Simulation summary

DFT-r2SCAN predicts that V₂MoMnB₄ in Pmm2, No. 25 has an average volume per atom of 9.2 Å3/atom.

DFT-r2SCAN gives Th2In in I4/mcm a ΔEf of -0.28 eV per atom.

DFT-r2SCAN gives U₂Ni₃Si₆ in Cmmm, No. 65 a ρ of 8.07 g/cm3, an energy relative to the most stable decomposition products of -10 meV per atom, a cohesive energy Ec of 5.40 eV per atom and a Fermi-level density of states of 0.47 per eV per atom.

DFT-r2SCAN gives Ti₅Zn₂Al in P4/mmm, No. 123 a bulk modulus B0 of 114 GPa.

Boltzmann equation in the hybrid HSE06, with Mg's mass set to 200 gives MgPt₃O₆ in Cmmm, No. 65 (temperature: 300, mass of: Mg, mass: 200.0) a proportion of lattice thermal conductivity due to interband phonon tunnelling at 300 K (Boltzmann transport, HSE06, modified mass for one element) of 1.00 %, a four-phonon scattering fraction for heat-carrying phonons at 300 K (BTE, HSE06, one element's mass changed) of 12.0 %, a 50% heat accumulation mean free path Λ50 at 300 K from the Boltzmann transport equation (HSE06, mass substitution on one element) of 32.4 nm, a κ_lat(300 K) along the a axis from the BTE with HSE06 force constants and mass substitution on one element of 14.79 W m-1 K-1, a lattice thermal conductivity along the b axis at 300 K from the Boltzmann transport equation in HSE06 with the atomic mass of one element changed of 11.96 W m-1 K-1 and a HSE06 phonon thermal conductivity in the c direction at 300 K from the Boltzmann transport equation with the mass of one atomic species changed of 26.96 W m-1 K-1.

r2SCANh, of the electrons alone, at long wavelengths predicts that Sr₂Ga₂O₅ in Pbca, No. 61 has an optical birefringence of 0.010 and a RI of 1.797.

G0W0 from r2SCAN, with spin-orbit coupling where it matters, at 300 K gives VBO₄ in I4̄, No. 82 a G0W0 hole density-of-states effective mass of 7.57 m_e.

DFT-r2SCAN gives a ZrSnSe₄(101̄6) slab in P3̄m1, No. 164 an E_surf of 0.26 J/m^2.

G0W0 from r2SCAN gives BiThTe in P4/nmm, No. 129 a τe at 2 eV (G₀W₀) of 1.8 fs, a hot-electron inelastic mean free path at 2 eV calculated with G0W0 of 0.3 nm, a hot-electron inelastic mean free path at 5 eV calculated with G0W0 of 0.5 nm, an inelastic lifetime τ of 2 eV holes in the G0W0 approximation of 16.9 fs and a hot-hole inelastic mean free path λh at 2 eV from one-shot GW of 10.2 nm.

r2SCAN+rVV10 gives a La₄Pt₂I₃(0001) slab in P3̄m1, No. 164 an E_surf of 0.12 J/m^2.

r2SCAN+rVV10 predicts that ZnCN₂ in I4̄2d, No. 122 has a ΔEf of -0.17 eV per atom.

DFT-r2SCAN gives a Sr₂Sc₂O₅(0 0 1) slab in Cmce, No. 64 (remark: perhaps lowered by a distortion) an E_surf of 1.47 J/m^2.

DFT-HSE06 predicts that HgCl₂ in Pnma, No. 62 has a computed smallest direct band-gap energy Eg,dir of 4.11 eV. In the lab, it shows a band gap of 4.4 eV.

DFT-HSE06 predicts that Tb₃In₅S₁₂ in P2₁/m, No. 11 (remark: 4f levels left out) has a computed smallest direct band-gap energy Eg,dir of 2.52 eV and a computed band gap with SOC of 2.41 eV.

DFT-r2SCAN gives Fe₃GaGe₂ in P6/mmm, No. 191 (wavelength: 413, thickness: 10) a color coordinate b* of 4, a metric chroma (C*) of 4, a solar absorptance αs (flat surface) of 47 %, a visible light transmission (VLT) at 10 nm film thickness of 21 %, a spectral width of the hyperbolic region of 0.00 eV and a reflectance contrast between polarisations at 413 nm of 8 points.

isotropic Eliashberg theory in r2SCAN gives ScTi4N5 in C2/m a superconducting critical temperature Tc from the isotropic Eliashberg equations of 5.9 K.